Simulation summary

TASK on r²SCAN geometries run on In2O3 (cubic, Ia-3) with a substitutional H content of 9.5×10²⁰/cm³ (2.08% of O lattice sites), periodic charge-neutral doping, pristine r2SCAN lattice constants, SOC not included (remark: not checked against measurements) finished: Fermi level above the conduction band edge = 0.959 eV